First-principles data

SrMgAgSn₂ in I-4m2 by PET-OMAD-S (machine-learned potential) -> volume per atom 25.7 Å³ per atom